{"formula": "α-AlF3(01-12) at the hexacoordinated surface site", "case": "reaction Al(CH3COO)3* → Al vacancy + Al(CH3COO)3(g) at a top Al atom (originally bonded to 6 F), 1.92 nm² cell", "xc": "rev-vdW-DF2//r²SCAN+rVV10", "remark": "not checked against measurements; a state may be metastable", "desorption energy of the volatile etch product [eV]": 5.75}
{"formula": "chlorine-terminated m-HfO2(-111) with a Cl surface density of 9.2 nm⁻²", "case": "reaction Hf(OH)* + 3 Cl* → Hf vacancy + HfCl3(OH)(g) at a top Hf atom (originally bonded to 4 O and 3 Cl), 1.31 nm² cell", "xc": "r²SCAN+rVV10", "remark": "not checked against measurements; a state may be metastable; includes the strain of a crowded layer; may include a rearrangement of the surface", "desorption energy of the volatile etch product [eV]": 2.83}
{"formula": "GaF3(01-12) with one added GaF3 unit", "case": "reaction Ga(NMe2)3* → Ga(NMe2)3(g) at the added Ga atom (originally bonded to 6 F), 2.01 nm² cell", "xc": "HSE06-D3(BJ)//r²SCAN+rVV10", "remark": "not checked against measurements", "desorption energy of the volatile etch product [eV]": 3.70}
{"formula": "fluorinated m-HfO2(-111) with 18.3 F/nm²", "case": "reaction HfBr4* → Hf vacancy + HfBr4(g) at a top Hf atom (originally bonded to 6 F; already out on the surface, 6.3 Å from its lattice site), in a rebuilt form of the surface, 1.31 nm² cell", "xc": "r²SCAN+rVV10", "remark": "not checked against measurements; a state may be metastable; the surface has many rebuilt forms, and lower ones may exist; the surface is metastable, as it has a lower form", "desorption energy of the volatile etch product [eV]": 2.25}
{"formula": "clean NiO(100) surface", "case": "reaction NiCl2(py)* + 2 H* (on O) → Ni vacancy holding 2 H + NiCl2(py)(g) (py = pyridine) at a top Ni atom (originally bonded to 5 O), 1.38 nm² cell", "xc": "HSE06-D3(BJ)//r²SCAN+rVV10", "remark": "not checked against measurements", "desorption energy of the volatile etch product [eV]": 3.21}
{"formula": "LaF3 (0001)", "case": "reaction La(acnac)3* → La vacancy + La(acnac)3(g) (acnac = 4-iminopent-2-en-2-olate) at a top La atom (originally bonded to 9 F), 1.33 nm² cell", "xc": "RPBE//r²SCAN+rVV10", "remark": "not checked against measurements; a state may be metastable; crowded by its periodic images", "desorption energy of the volatile etch product [eV]": -0.89}
{"formula": "amorphous SiO2 (1.4 free OH per nm²)", "case": "reaction Si(OiPr)4* + 4 H* (on O) → Si vacancy holding 4 H + Si(OiPr)4(g) at a top Si atom (originally bonded to 4 O), 1.45 nm² cell", "xc": "r²SCAN+rVV10", "remark": "not checked against measurements; a state may be metastable; another Si also takes a fifth neighbour, which the equation doesn't show; one patch of a glass that a learned potential made; the site is in a strained three-membered ring; the surface is metastable, as it has a lower form", "desorption energy of the volatile etch product [eV]": 1.27}
{"formula": "MgCl2 (10-14)", "case": "reaction Mg(SMe2)* + 2 Cl* → Mg vacancy + MgCl2(SMe2)(g) at a top Mg atom (originally bonded to 5 Cl), 1.56 nm² cell", "xc": "r²SCAN+rVV10", "remark": "not checked against measurements", "desorption energy of the volatile etch product [eV]": 3.26}
{"formula": "HfF4(100)", "case": "reaction Hf(acnac)3* + F* → Hf vacancy + HfF(acnac)3(g) (acnac = 4-iminopent-2-en-2-olate) at a top Hf atom (originally bonded to 6 F), 1.52 nm² cell", "xc": "RPBE//r²SCAN+rVV10", "remark": "not checked against measurements; a state may be metastable", "desorption energy of the volatile etch product [eV]": -1.91}
{"formula": "CdF2 (111)", "case": "reaction Cd(NH3)* + 2 F* → Cd vacancy + CdF2(NH3)(g) at a top Cd atom (originally bonded to 7 F), 1.50 nm² cell", "xc": "r²SCAN+rVV10", "remark": "not checked against measurements", "desorption energy of the volatile etch product [eV]": 5.03}
{"formula": "MgF2 (110)", "case": "reaction Mg(dmae)* + F* → Mg vacancy + MgF(dmae)(g) (dmae = 2-dimethylaminoethoxide) at a top Mg atom (originally bonded to 5 F), 1.58 nm² cell", "xc": "r²SCAN+rVV10", "remark": "not checked against measurements", "desorption energy of the volatile etch product [eV]": 6.57}
{"formula": "AgCl (100)", "case": "reaction Ag(DME)* + Cl* → Ag vacancy + AgCl(DME)(g) (DME = 1,2-dimethoxyethane) at a top Ag atom (originally bonded to 4 Cl), 1.81 nm² cell", "xc": "RPBE//r²SCAN+rVV10", "remark": "not checked against measurements; the whole slab distorted, so it may not be the real surface", "desorption energy of the volatile etch product [eV]": -0.04}
{"formula": "ZrF4 in the amorphous phase", "case": "reaction ZrI3* + F* → Zr vacancy + ZrFI3(g) at a top Zr atom (originally bonded to 6 F), 1.39 nm² cell", "xc": "r²SCAN+rVV10", "remark": "not checked against measurements; one site of one small amorphous model", "desorption energy of the volatile etch product [eV]": 1.97}
{"formula": "fluorinated rutile SnO2(110), with 9.3 F per nm²", "case": "reaction Sn(OiPr)* + 3 F* → Sn vacancy + SnF3(OiPr)(g) at a top Sn atom (originally bonded to 5 O and 1 F), 1.29 nm² cell", "xc": "HSE06-D3(BJ)//r²SCAN+rVV10", "remark": "not checked against measurements; a state may be metastable; sensitive to the slab's thickness", "desorption energy of the volatile etch product [eV]": 5.77}
{"formula": "SrF2(111)", "case": "reaction Sr(CF3COO)* + F* → Sr vacancy + SrF(CF3COO)(g) at a top Sr atom (originally bonded to 7 F), 1.29 nm² cell", "xc": "rev-vdW-DF2//r²SCAN+rVV10", "remark": "not checked against measurements", "desorption energy of the volatile etch product [eV]": 5.75}
{"formula": "ZnF2 (110)", "case": "reaction Zn(N2H4)* + 2 F* → Zn vacancy + ZnF2(N2H4)(g) at a top Zn atom (originally bonded to 5 F), 1.65 nm² cell", "xc": "r²SCAN+rVV10", "remark": "not checked against measurements", "desorption energy of the volatile etch product [eV]": 5.28}